First-principles data

formula  space group  case  theory  remark  log10 of the equilibrium pairing constant (the pairs' concentration over the product of the lone atoms', all per host atom, in dilute solution at 100 °C)  log10 of the equilibrium pairing constant (the pairs' concentration over the product of the lone atoms', all per host atom, in dilute solution at 400 °C)
Mo  Im-3m  B-H pair (interstitial B and interstitial H), 108-site supercell  PBEsol on rescaled r2SCAN geometries  not checked against measurements; only an order of magnitude, with no vibrational entropy  1.9  1.4